Calculated properties

At the r2SCAN with spin–orbit coupling level, Ag2 Ba1 S2 (space group P-3m1) shows a n_i at 900 K of 1.2e+16 cm^-3.
At the DFT-r2SCAN level, MgSeO₄ (magnesium selenate) (space group Cmcm) shows a Mg rms displacement from equilibrium along a, ⟨u_a²⟩^(1/2), at 298 K of 0.090 Å, a root-mean-square displacement of magnesium atoms along b at 298 K of 0.083 Å, an rms vibrational amplitude of magnesium in the c direction at 298 K of 0.081 Å, a Se rms displacement from equilibrium along a, ⟨u_a²⟩^(1/2), at 298 K of 0.063 Å, a root-mean-square displacement of selenium atoms along b at 298 K of 0.068 Å and an rms vibrational amplitude of selenium in the c direction at 298 K of 0.078 Å.
At the r2SCAN+U level, Co₃(AsO₄)₂ (cobalt arsenate) (space group P2₁/c) (remark: without LO-TO splitting) shows a top zone-centre optical mode of 917 cm^-1.
At the DFT-r2SCAN level, Be3 Te4 Zn1 (space group P-43m) shows a mean vibrational wavenumber of the Zn sublattice of 154 cm^-1, a mean vibrational wavenumber of the Be sublattice of 416 cm^-1 and a mean vibrational wavenumber of the Te sublattice of 119 cm^-1.
According to DFT-r2SCAN, Be1 S2 Zn1 (space group R3m) has a max. thickness-shear k² of 0.2 %, a highest transverse thin-film piezoelectric coefficient e_31,f of 0.13 C/m² and a largest energy harvesting figure of merit e_31,f²/ε of 0.24 GPa.
At the r2SCAN with spin–orbit coupling level, As7 Bi1 Ga8 (space group F-43m) (remark: The undoped crystal's own electrons and holes change the coefficient by 10 μV/K or more up to 10¹⁹ per cm³ at 300 K, up to 10¹⁹ at 600 K and up to 10²⁰ at 900 K, and the second set's often at heavier doping and lower temperature too. Those values, of which some even have their sign reversed, hang on the gap, and on giving electrons and holes the same relaxation time. r2SCAN can close a real gap) shows an undoped Seebeck coefficient at room temperature in the density-of-states scattering model of -35 uV/K, an undoped Seebeck coefficient at 600 K in the density-of-states scattering model of -40 uV/K and an undoped Seebeck coefficient at 900 K in the density-of-states scattering model of -41 uV/K.
According to DFT-r2SCAN, O6 Sr1 Te1 Zr1 (space group P312) (remark: signs depend on the cell's orientation) has a d14 of 2.3 pC/N and a d22 of 2.3 pC/N.
According to DFT-r2SCAN, Ag4 Ge2 Hg1 S7 (space group Cc) has a maximum polar LO phonon wavenumber of 422 cm^-1.